DFT results

an added Cu atom in a-Ta2O5 (total charge +2, sample mean over the set of cells) was studied in r2SCAN+rVV10 on r2SCAN geometries (remark: not checked against measurements; a learned potential made the glass), where its overall barrier to travel 10 Å from the most stable position equals 1.62 eV.
Within rev-vdW-DF2//r2SCAN+rVV10, the reaction [C4H12NSi]* + Hf(NMe2)4 → NMe2* + [C4H12NSi]Hf(NMe2)3* (Hf(NMe2)4 = tetrakis(dimethylamido)hafnium) at a full inhibitor layer of (dimethylamino)trimethylsilane (bound by SiMe3(NMe2) → SiC4H12N* + CH3*; 0.9 per nm²) on adsorbate-free amorphous Al2O3 (in-plane cell area 1.11 nm²) (remark: not checked against measurements; one patch of a glass that a learned potential made) is found to have a reaction energy from the separated reactants to the adsorbed products of -0.66 eV.
Within r²SCAN, substitutional Mn on the B site at the (111) intrinsic stacking fault in cubic BN (F-43m) (in the q = -1 charge state) is found to have a Bader charge on Mn at the site closest to the fault plane of 1.32 e, a nearest-neighbour distance of Mn at the site closest to the fault plane of 1.854 Å, a Bader charge of Mn far from the fault of 1.30 e and a nearest-neighbor distance of Mn far from the fault of 1.848 Å.
surface-bound SiClF2 on PtSi (011) in the b < a < c axis setting, Si-terminated was studied in rev-vdW-DF2 (remark: this method missed its lab check), where its formation energy with HF(g), SiH4(g), HCl(g) and H2(g) as reference species equals -4.25 eV.
Within HSE06 on r2SCAN geometries, a Ga atom (bonded to 4 O; 3.02 Å from the defect) at an O vacancy (charge +2; the missing O was bonded to 1 In, 2 Ga and 1 Zn; nearest metals Ga at 1.9 Å, Ga at 2.2 Å, Zn at 2.3 Å, In at 2.7 Å and Ga at 3.0 Å) in amorphous 2:3:1 indium-gallium-zinc oxide (remark: such values missed their lab check; a learned potential made the glass; the sign means little, as η is near 1) is found to have a nuclear quadrupole coupling constant C_Q of ⁷¹Ga of 15.7 MHz.
Within r²SCAN, an O atom (bonded to 3 Ga; 3.14 Å from the defect) at an O vacancy (charge +2; the missing O was bonded to 1 In and 2 Ga; nearest metals Ga at 1.7 Å, Ga at 2.1 Å, In at 2.8 Å, Zn at 3.0 Å and Ga at 3.4 Å) in amorphous 1:4:1 indium-gallium-zinc oxide (remark: such values missed their lab check; a learned potential made the glass) is found to have an electric quadrupole coupling constant C_Q of the O-17 nucleus of 3.88 MHz and an asymmetry parameter η of the electric field gradient tensor of 0.51.
Within r2SCAN-D4//ωB97X-D3(BJ), the EI fragmentation CuCl(NH2) + e⁻ → [NH2]⁺ + CuCl + 2e⁻ (gas phase) (remark: not checked against measurements; the double hybrid and the other functionals disagree) is found to have a 0 K thermochemical threshold energy of 13.89 eV.
An O_i center in 4H-SiC (4H polytype, charge +1, spin 1/2, about Cs symmetry, nucleus: Si with 1 O at 1.76 Å and 3 C at 1.83 to 1.86 Å, 2.55 Å from the atom with the most spin, mean of 2 alike) was studied in HSE (remark: the isotropic part lacks core polarization), where its ²⁹Si A-tensor principal component of least magnitude equals -20.6 MHz, its ²⁹Si hyperfine parameter A2 (principal values ordered by magnitude) equals -20.9 MHz and its silicon-29 hyperfine interaction along the principal axis of strongest coupling equals -26.0 MHz.
an isolated La⁰–Au⁰ atom pair (lowest of the calculated electronic states) was studied in scalar-relativistic r2SCAN, where its HOMO energy at 0.4 Å equals -4.76 eV, its HOMO energy at 0.45 Å equals -4.67 eV, its HOMO energy at 0.5 Å equals -4.28 eV, its HOMO energy at 0.6 Å equals -4.50 eV, its HOMO energy at 0.7 Å equals -2.49 eV and its HOMO energy at 0.8 Å equals -2.94 eV.
Within rev-vdW-DF2, CH3I adsorbed on Si/Ti-terminated Ti5Si3(0001) (remark: the program warned about an electronic state; some starts fell apart, so it may be short-lived) is found to have a change in zero-point energy upon adsorption of -0.01 eV, a Bader net charge Q_ads of -0.28 e, a Δφ on adsorption at 1.44 nm² per adsorbate of -0.42 eV and a highest harmonic vibrational frequency of the adsorbate of 3114 cm-1.
A Bi_Si center in β-Si3N4 (minimum-energy configuration at every charge state) was studied in r²SCAN (remark: not checked against measurements), where its lowest diagonal component of the elastic dipole tensor in its principal axes, for charge state -1 and a Fermi level at the valence band edge (positive if it swells the crystal) equals 8.2 eV, its intermediate principal value of the elastic dipole tensor (positive = expansive) for charge state -1, Fermi level at the VBM equals 8.5 eV and its largest principal value of the elastic dipole tensor in charge state -1 with the Fermi level at the VBM (positive for lattice expansion) equals 34.7 eV.
Within transition-state theory on HSE06-D3(BJ)//r2SCAN+rVV10, the reaction OH* + pyrrole → NC4H4* + H2O on methylated amorphous SiO2 (a model of SiOCH), with 2.8 Si-CH3 and 1.4 OH per nm² (1.45 nm² cell, gas at 10 Pa) (remark: not checked against measurements; one patch of a glass that a learned potential made; the slab may have a lower form) is found to have an Ea for desorption of the gaseous product (Arrhenius, 250 °C) of 0.22 eV and a log10 of the first-order rate constant for desorption of the gaseous product in s⁻¹ at 250 °C of 12.5.
A surface O atom (bonded to 3 Mo, and to Si of the adsorbate; 0.3 Å above the adsorbate-free surface's top heavy atom) beside reacted SiHMe3 (split into C3H9Si (on O) and H (on Mo)) on Mo(110), with half a layer of O in threefold hollows (2×1) (coverage 0.89 per nm²) was studied in r2SCAN+rVV10 (remark: other products may be lower), where its smallest bonded O–Mo distance equals 2.12 Å, its O-Mo bond length (max) equals 2.25 Å and its d(O–Si_ads) equals 1.71 Å.
Within r2SCAN+rVV10, one Ar atom in amorphous SiOCN network in which 11% of the atoms are hydrogen (simulation cell Si40O40N18C10H14) (site of lowest insertion energy in one supercell, nearest atom of the unperturbed glass 2.72 Å from its center, tightest contact Ar–H 2.73 Å) (remark: not checked against measurements; the glass is a bond-switching model) is found to have a solution energy (relative to the free gas, negative if bound) of -0.27 eV and a solution-energy zero-point correction ΔE_ZPE of 0.01 eV.
a shorted capacitor of polar (Pca21) ZrO2 (111) between Ni(111) electrodes (6 cation planes thick, fcc Ni strained to fit the film, abrupt single-domain model, polarization counted from cubic fluorite) was studied in PBEsol on r2SCAN+rVV10 geometries (remark: the same calculation in r2SCAN+rVV10 missed its lab check; includes any change in the interface's bonding), where its electron barrier change ΔΦn upon polarization switching (away from the electrode minus toward it) equals -0.05 eV.
Within transition-state theory on optB88-vdW//r2SCAN+rVV10, the reaction C2H5O* + H2 → EtOH + H* at a full inhibitor layer of ethanol (bound by EtOH → C2H5O* + ½ H2; 6.7 per nm²) on clean tungsten (110) surface (surface cell area 1.48 nm², p = 10 Pa) (remark: r2SCAN+rVV10 missed its lab check on layers' densities and losses; a barrierless path may exist; the saddle may be that of another motion) is found to have a log10(k_rev/s⁻¹) at 250 °C of 11.8 and a base-10 logarithm of the reactive sticking coefficient, 250 °C of -7.0.